Calculated properties

r²SCAN run on KIr2As2 [I4/mmm] finished: density ρ = 8.80 g/cm3, formation energy with respect to competing phases = -93 meV per atom, cohesive energy Ec = 4.70 eV/atom, density of states at the Fermi energy = 0.25 per eV per atom